Q: What does r2SCAN meta-GGA give for a neutral vacancy on the titanium sublattice (next to 8 Fe) in Ti3MnFe2 [P4/mmm, no. 123] (24 atoms/cell) (remark: doubtful)?
A: The electronic DOS in a window of about ±0.4 eV centered on the Fermi energy is 0.745 states/eV per atom, the spin polarisation in the vicinity of the Fermi level is -45.29 % and the largest local magnetic moment (spin contribution) is 2.051 μ_B.

Task: estimate the HSE06 hybrid DFT result for a neutral gallium self-interstitial in In2Ga2STe5 [Cm, no. 8] (relative to the pure elements, supercell of 30 atoms) (remark: doubtful: it includes the strain energy of another functional's geometry).
Answer: E_f 1.24 eV

Task: estimate the PET-OMat-S (machine-learned potential) result for hexagonal Ni3Sn(0001) surface (t_film = 8.4 Å).
Answer: surface energy σ 1.40 J/m2

Q: What does HSE06 hybrid DFT give for Mn3CdGe2 [P6/mmm, no. 191]?
A: The single-crystal elastic constant C13 is 37.55 GPa, the single-crystal elastic constant C33 is 118.0 GPa, the single-crystal elastic constant C44 is 35.61 GPa, the largest local magnetic moment (spin contribution) is 4.038 μ_B, the Voigt-Reuss-Hill Poisson ratio ν_VRH is 0.224 and the longitudinal sound velocity vl (polycrystalline) is 4.172 km/s.

Q: What does r2SCAN meta-GGA give for a neutral Ta vacancy in Ta2Ru3 [I4/mmm] (25-atom cell)?
A: The avg. 1NN radial relaxation around the defect (+ outward, − inward) is -0.030 Å and the maximum host-atom displacement is 0.097 Å.

Task: estimate the r²SCAN+D3(BJ) result for a nanosheet of zirconium silicon telluride (ZrSiTe) [P4/nmm, no. 129] (layer count 2) (remark: doubtful).
Answer: work function φ 4.84 eV

Q: What does r²SCAN+D3(BJ) give for a neutral vacancy on the oxygen sublattice in AgBi3O4Br2 [Amm2, no. 38] (relative to the pure elements, supercell of 30 atoms)?
A: The E_f is 3.45 eV.

Q: What does HSE06 hybrid DFT give for BaCuBi(110) surface [I41md, no. 109] (t_film = 8.3 Å) (remark: doubtful: it includes the strain energy of another functional's geometry)?
A: The surface energy σ is 0.49 J/m2.

Task: estimate the r2SCAN meta-GGA result for Ca5RhPd4(110) surface [P4/mmm, no. 123] (t_film = 5.0 Å).
Answer: work function φ 2.73 eV

Task: estimate the vdW-DF2 result for Mg14NiSn [P-6m2].
Answer: electronic DOS in a window of about ±0.4 eV centered on the Fermi energy 0.386 states/eV per atom

Q: What does HISS give for YbFeGe [C2/m, no. 12]?
A: The electronic DOS in a window of about ±0.2 eV centered on the Fermi energy is 0.365 states/eV per atom, the spin polarisation in the vicinity of the Fermi level is 6.26 % and the largest local magnetic moment (spin contribution) is 2.955 μ_B.

Q: What does GGA-PBEsol give for oxygen at the chlorine position (2-fold site) in MgTl2Cl4 [C2/m, no. 12] (with 8.33% oxygen)?
A: The calculated width of the largest electronic gap close to EF is 2.419 eV and the calculated energy gap between occupied and unoccupied states is 0.291 eV.

Q: What does r²SCAN+D3(BJ)-ATM give for Sr2TaO4 [I4/mmm, no. 139]?
A: The electronic DOS in a window of about ±0.2 eV centered on the Fermi energy is 0.357 states/eV per atom.

Q: What does HSE06 hybrid DFT give for a neutral In interstitial in Pt8In2P [P4/mmm] (33-atom cell)?
A: The electronic DOS in a window of about ±0.4 eV centered on the Fermi energy is 0.197 states/eV per atom.

Q: What does r2SCAN meta-GGA give for palladium at the zinc position in monoclinic zinc tungstate (on 1 of 4 sublattice sites)?
A: The net spin magnetic moment per cell is 2 μ_B and the largest local magnetic moment (spin contribution) is 1.320 μ_B.

Task: estimate the HSE06 hybrid DFT result for the (010) surface plane of gallium tantalate (GaTaO4) [Pna21, no. 33] (t_film = 4.6 Å).
Answer: ionisation energy 9.17 eV

Task: estimate the HSE06 hybrid DFT result for gold at the lead position (site 1 of 2) in Pb2ZrNbO6 [R3m, no. 160] (on 1 of 8 sublattice sites) (remark: doubtful).
Answer: substitution energy E_sub -1.25 eV

Task: estimate the r²SCAN+SOC result for strontium at the barium position in BaMg2AuAg [I4mm, no. 107] (on 1 of 5 sublattice sites) (remark: doubtful: it includes the strain energy of another functional's geometry).
Answer: substitution energy E_sub -0.04 eV

Task: estimate the PET-OMat-S (machine-learned potential) result for a neutral tin self-interstitial in Au3Ag7Sn [P3m1, no. 156] (relative to the pure elements, supercell of 33 atoms) (remark: doubtful: the cells may differ in a second way, such as a distortion that only some of them made, so their differences needn't come from the stated change).
Answer: E_f -0.61 eV

Q: What does r2SCAN meta-GGA give for iron at the manganese position in tetragonal potassium manganese fluoride [I4/mcm, no. 140] (on 1 of 8 sublattice sites)?
A: The lattice constant a is 5.857 Å, the cell parameter along the c axis is 8.387 Å, the average distance from the dopant site to its 6 nearest neighbors is 2.063 Å and the relative change in mean atomic volume is -0.619 %.

Q: What does SevenNet-0 (machine-learned potential) give for La6PtZn5 [Cmmm, no. 65]?
A: The formation energy is -0.47 eV per atom.

Q: What does optB88-vdW give for BaSrPtGe [R3m, no. 160]?
A: The electronic DOS in a window of about ±0.4 eV centered on the Fermi energy is 0.796 states/eV per atom.

Task: estimate the HSE06 hybrid DFT result for Cs2OsO2F4(010) surface [C2/m, no. 12] (t_film = 12.6 Å).
Answer: mean distance to the closest neighbouring atom 2.115 Å, film thickness (nucleus to nucleus) 12.14 Å and shortest nearest-neighbor distance 1.722 Å

Q: What does rVV10 give for a neutral vacancy on the barium sublattice (site 2 of 2) in Ba3NbTi2O9 [P-3m1, no. 164] (relative to the pure elements, supercell of 30 atoms) (remark: doubtful: it includes the strain energy of another functional's geometry)?
A: The E_f is 4.53 eV.